Simulation summary

Co3Pd (P-6m2)
functional: r2SCAN+rVV10
density of states within about 0.2 eV of the Fermi level: 0.781 states/eV per atom
mean Fermi velocity: 3.567 10⁵ m/s
spin polarisation near the Fermi level: -66.44 %
largest spin moment on one atom: 1.941 μB